Compound & Symmetry & Case & Functional & Migration barrier (within the (0 0 1) plane) [eV] & Upper bound on the migration barrier (in all three dimensions) [eV] \\
\hline
ZnO & No. 186 & migration of the B interstitial, wurtzite, q = +3 & DFT-r2SCAN & 1.18 & 1.37 \\